## H_i in a-In-Zn-O (In:Zn = 1:2), 156-atom model no. 6
HSE06 + transition-state theory with r²SCAN prefactors results
remark: a learned potential made the glass; the activation energy is too high, to judge by measurements
log10 of the defect's diffusivity in cm²/s (charge +1, at 100 °C): -17.5
log10 of the defect's diffusivity in cm²/s (charge +1, at 200 °C): -13.9
log10 of the defect's diffusivity in cm²/s (charge +1, at 300 °C): -11.6
log10 of the defect's diffusivity in cm²/s (charge +1, at 400 °C): -9.9

## free-standing (100) film of 4 cation layers cut from body-centred tetragonal (P42/mnm) AlN, indices based on a 5.3 × 5.3 × 3.1 Å unit cell, bare surfaces
LDA on r²SCAN+rVV10 geometries results
remark: not checked against measurements
surface energy (mean of both faces): 1.77 J/m²
energy relative to the bulk wurtzite (P63mc) phase: 532.5 meV per cation
energy of the crystal that it was cut from relative to the bulk wurtzite (P63mc) phase: 81.2 meV per cation
magnitude of the difference between its faces' vacuum levels: 0.00 eV